compound  symmetry  case  functional  remark  result
BaTh₂Sb₄Te₂  I4/mmm  -  r2SCAN+rVV10  -  share of sunlight that a flat surface absorbs 51 %; plasmonic quality −ε1/ε2 at 633 nm 0.00; reflectance at 633 nm 38 %
Ir₃ZnAl₂  P4/mmm  -  r2SCAN meta-GGA  -  net magnetic moment 0.00 μB per atom
CaPtCd₂  Pnma  -  r2SCAN meta-GGA  -  formation energy -0.62 eV per atom
Sc₂OsIn  P4/mmm  -  r2SCAN meta-GGA  -  net magnetic moment 0.00 μB per atom
YHS  P-6m2  temperature: 300, bands: hse06, carriers: holes, doping: 19  strained cells' levels (r2SCAN, without spin-orbit coupling)  -  holes' deformation potential 1.3 eV
KLi2F3  I4/mmm  -  r2SCAN+rVV10  -  net magnetic moment 0.00 μB per atom
Li4Mn2CuAs3  P63/mmc  -  mBJ  -  calculated excess of the least direct gap over the band gap in mBJ 0.58 eV
Zn(NH₃)CN₂  P2₁2₁2₁  -  r2SCAN+rVV10  -  volume 10.4 Å³ per atom
KZr₃C₂O₂  R-3m  -  r2SCAN meta-GGA  -  phonon-limited resistivity at 300 K along the best direction 13.96 μΩ cm; ratio of the highest to the lowest resistivity by direction 180.95; phonon-limited resistivity at 77 K by Ziman's formula in r2SCAN 1.26 μΩ cm; rise of the phonon-limited resistivity with temperature at 300 K in r2SCAN 0.482 % per K; Drude lifetime of the electrons at 300 K in r2SCAN 16.4 fs; plasma energy in r2SCAN 3.78 eV
ordered ZnBr₃.₅Cl₀.₅  C2/c  -  r2SCAN+rVV10  -  density 3.88 g/cm³; energy above competing phases 32 meV/atom; cohesive energy 2.12 eV/atom
Ca2Pd3  Immm  -  r2SCAN meta-GGA  -  resistivity at 300 K 11.2 μΩ cm
bismuth sulfide iodide  Pnma  -  HSE06+D3  -  net magnetic moment 0.00 μB per atom
TlPbTeI  Cmc2₁  -  r2SCAN, of the electrons alone  -  birefringence 0.447; refractive index 3.406
Pd₂AgH  P-3m1  -  DFT (PBEsol)  -  calculated band gap 0.00 eV
HfNbN₂  P6₃/mmc  -  r2SCAN meta-GGA  -  density 11.14 g/cm³; energy above competing phases 126 meV/atom; cohesive energy 7.09 eV/atom; states at Fermi level 0.48 per eV per atom
Ti₇C  P3m1  -  r2SCAN meta-GGA  -  volume 15.9 Å³ per atom
CsRuPt3P2  P4/nmm  -  DFT (PBEsol)  -  volume 19.9 Å³ per atom
CsI₃O₂  R-3m  -  r2SCAN+rVV10  -  volume 29.8 Å³ per atom
Li₂LaSb  Fm-3m  -  DFT (PBE)  -  volume 21.1 Å³ per atom
potassium dititanate  C2/m  -  r2SCAN meta-GGA  -  calculated Kane energy of the transition across the least direct gap 0.36 eV
SnI₃Cl₃  P-1  -  r2SCAN+rVV10 with independent particles and HSE06's gap, at long wavelengths  -  long-wave birefringence by independent particles 0.408; long-wave refractive index by independent particles 2.21
Tl₅Cu₉Te₁₀  I-4  -  r2SCAN meta-GGA  -  volume 25.7 Å³ per atom
NaAuI₂  R-3m  -  HSE06 hybrid DFT  -  volume 43.9 Å³ per atom
HoAgSb₂  P4/nmm  -  r2SCAN+rVV10, from the Fermi surface  -  mean plasma frequency 4.76 eV
K2O  Fm-3m  -  HSE06+D3  -  calculated band gap 3.40 eV
Be₂B₃P₇O₂₄  P-4  -  r2SCAN+rVV10  -  density 2.18 g/cm³; energy above competing phases 38 meV/atom; cohesive energy 5.82 eV/atom
Th2PON  Amm2  -  r2SCAN meta-GGA  -  volume 20.3 Å³ per atom
As₄Te₅I₂  R-3m  -  r2SCAN+D4  -  holes' least distance to the next band, among the states near their edge 0.10 eV; hole mass in the lightest direction 0.41 mₑ; hole mass in the heaviest direction 8.09 mₑ; holes' distance to the next band at their edge 0.26 eV; mean mass of the heavier carrier 0.60 mₑ
CsSn2I5  I4/mcm  -  r2SCAN+rVV10  or more  electron mass in the heaviest direction 50 mₑ
Y₄PtTe₃  Pm-3m  -  r2SCAN+rVV10  -  share of sunlight that a flat surface absorbs 54 %
Li₂MgF₄  Cmmm  -  rev-vdW-DF2  -  formation energy -3.26 eV per atom
tolovkite (IrSbS)  P2₁3  -  r2SCAN meta-GGA  -  formation energy -0.59 eV per atom